Crystal; Space group; Case; Functional; Remark; Result
CaIn₂SnBi₂; #26; -; PBEsol; -; volume 30 Å³/atom
yuanjiangite (AuSn); -; Li incorporated on the Au sublattice (Li_Au), 1 out of 16; r2SCAN+rVV10; doubtful; density of states within about 0.4 eV of the Fermi level 0.301 states/eV per atom
HfSnPtSe₆; -; neutral antisite Hf on the Sn sublattice (Hf_Sn) in a sheet, simulation box of 36 atoms; mTASK; -; electron affinity 4.3 eV
Ti₄CuPt₃Al₈; #139; -; r2SCAN; -; volume 15 Å³/atom
Be1 Cd3 Te4; P-43m; Ag atom occupying a Be lattice site, 1-in-4 replacement; r2SCAN; -; "computed widest gap near the Fermi level 1.498 eV; computed gap between filled and empty levels 0.000 eV"
Ta₆Ni₇; #166; -; MACE-MPA-0 (machine-learned potential); -; "shear modulus (Hill average) 79.52 GPa; Young's modulus (Hill average) 210.7 GPa; elastic constant C11 323.9 GPa; elastic constant C12 151.4 GPa; elastic constant C13 135.6 GPa; elastic constant C33 313.1 GPa"
Bi₆O₃GeS₅; #67; middle dopant–dopant configuration; BEEF-vdW; -; computed gap between filled and empty levels 0.000 eV
KTe₃O₆F; #148; neutral O self-interstitial (Oᵢ), 44-atom supercell, referenced to the pure elements; HSE06; -; formation energy 0.5 eV
ReFeP; Pnma; (010) surface, 3.7 Å film; LDA; -; net magnetic moment 0.8 μB/atom
(100)-oriented ordered InP₀.₅As₀.₅ surface; #29; film 3.6 angstroms in thickness; r2SCAN+SOC; -; ionization energy 5.6 eV
TeAsCl; #186; freestanding sheet, 1L; r2SCAN+D3(BJ); -; hole mass (harmonic mean over directions) 0.859 m_e
Ca₂PdAu₃In₂; #156; Sr incorporated on the Ca sublattice (Sr_Ca) (14-fold site), 1 out of 8; r2SCAN; -; density of states within about 0.4 eV of the Fermi level 0.416 states/eV per atom